Calculated properties

an O vacancy with added 2 H near the interface of amorphous Al2O3 on amorphous InGa3Zn2O8, 0.7 Å into the amorphous Al2O3 from interface 1; HISS (remark: one site in one model; one charge is only metastable; includes a wider rearrangement of the stack; the same calculation in HSE06 missed its lab check); transition level above valence band of amorphous InGa3Zn2O8 (+2/+1): 5.56 eV
(0001)-oriented wurtzite AlN between short-circuited titanium-terminated TiC(111) electrodes, single-domain film of 8 cation layers, sharp interfaces, rocksalt TiC electrodes strained to the film lattice; TASK on r2SCAN+rVV10 geometries (remark: the same calculation in HSE06 missed its lab check); electron barrier (interface that the polarization points away from): 2.68 eV; electron barrier (interface that the polarization points toward): 3.66 eV; hole barrier (interface that the polarization points away from): 3.35 eV; hole barrier (interface that the polarization points toward): 2.38 eV
methyl-functionalized amorphous SiO2 (model of SiOCH) with 2.8 Si-CH3/nm² and 1.4 OH/nm², reaction O-H* + SiH2(NEt2)2 → O-SiH2(NEt2)* + HNEt2 (SiH2(NEt2)2 = bis(diethylamino)silane) at a full inhibitor layer of (dimethylamino)trimethylsilane (bound by SiMe3(NMe2) + H* → SiC3H9* + C2H7N; 0.7 per nm²), cell footprint 1.45 nm²; r2SCAN+rVV10 (remark: an unconfirmed saddle; one patch of a glass that a learned potential made; the slab may have a lower form); reacting H-N distance at the transition state: 1.05 Å; reacting Si-O distance at the transition state: 2.34 Å; reacting O-H distance at the transition state: 1.63 Å; reacting Si-N distance at the transition state: 1.88 Å
c-Si, B_Si-Co_i associate, charge 0, spin 1, about C3v symmetry, nucleus: Co with 1 B at 2.17 Å and 9 Si at 2.44 to 2.79 Å, part of the defect and with the most spin; DD-PBE0 on HSE06 geometries (remark: not checked against measurements); quadrupole coupling eQVzz/h of ⁵⁹Co: -4.95 MHz
3-layer stack of WSi2N4 in AbBcBbA BcCaCcB CbBaBbC stacking, stacking order: bottom → top, anions: uppercase; HSE06 on r2SCAN+rVV10 geometries (remark: not checked against measurements); share of the conduction band minimum on layer 2 from the bottom: 86 %; share of the conduction band minimum on layer 3 from the bottom: 14 %
La on Hf's site in a stack of amorphous HfO2 and amorphous SiO2 between TiN(001) electrodes with 1.7 more O per nm², 2.9 Å from the electrode surface plane at interface 1 (a-HfO2), coordinated by 1 N + 6 O, 8.6×10¹³ cm⁻²; HSE06 (remark: one site in one model; includes a wider rearrangement of the stack; a hybrid's energy for a metal is a doubtful reference; not checked against measurements); formation energy at the electrode's Fermi level (against double hcp La and hcp Hf): 0.78 eV
t-HfO2 (001) slab in vacuum (P42/nmc, 8 cation layers), reference cell for hkl: 3.6 × 3.6 × 5.2 Å, adsorbate loading per face: 2 H2O per 25 Å²; LDA on r2SCAN+rVV10 geometries (remark: not checked against measurements; it may have no barrier to the lower form; only metastable); energy relative to the bulk monoclinic (P21/c) phase and free H2O at 0 K: 56.2 meV per cation
gaseous gallium monochloride (GaCl), Ga atom (bonded to Cl), isolated gas-phase molecule; PBEsol ΔSCF on r2SCAN+rVV10 geometries (remark: its lab check passed, but lacked some of these elements); core-level Ga 2p3/2 binding-energy shift (relative to Ga bonded to 3 C in gaseous GaMe3): 2.23 eV
wurtzite AlN with Sc on 33.3% of the cation sites, (0001) film at -1% biaxial strain, one quasi-random Al32Sc16N48 cell; r2SCAN+rVV10 (remark: not checked against measurements); lattice constant a: 3.229 Å; lattice constant c: 5.058 Å
freestanding (011)-oriented monoclinic Hf0.5Zr0.5O2 (P21/c) thin film with a thickness of 8 cation layers, alternating Hf/Zr planes, under -3% in-plane biaxial strain, no adsorbates; HSE06 on r2SCAN+rVV10 geometries (remark: this method missed its lab check; the k-mesh can miss a band edge); ionisation energy (from the bulk band edge, face with the higher vacuum level): 8.35 eV; ionisation energy (from the bulk band edge, face with the lower vacuum level): 8.25 eV
gaseous Mo(NtBu)H2⁻, anion of: (tert-butylimido)dihydridomolybdenum; ωB97M-V//ωB97X-D3(BJ); ground-state spin multiplicity: 4
germanium–iodine neutral-atom pair in isolation, different orbitals for different spins, lowest state found; scalar-relativistic ωB97M-V (remark: unlike r2SCAN's); net number of unpaired spins (0.7 Å apart): 1